Calculated properties

DFT-r2SCAN gives Li2Al [Immm] an atomic volume of 17 Å³/atom.

r2SCAN+rVV10 predicts that the Pd5GeSb(101) surface [P4/mmm] has an E_surf of 1.6 J/m2.